DFT results

Ag3In (P63/mmc, no. 194), (10-10)-oriented surface, slab: large
functional: the study of adsorption in BEEF-vdW (on RPBE's structures)
σ_BEEF-vdW(ΔE_ads(S)): 0.15 eV

orthorhombic Ag3Sn, (001)-oriented surface
functional: the study of adsorption in BEEF-vdW (on RPBE's structures)
σ_BEEF-vdW(ΔE_ads(S)): 0.13 eV

Ni3RhSe8 (R-3, no. 148), (10-11)-oriented surface, slab: large
functional: the study of adsorption in BEEF-vdW (on RPBE's structures)
σ_BEEF-vdW(ΔE_ads(S)): 0.12 eV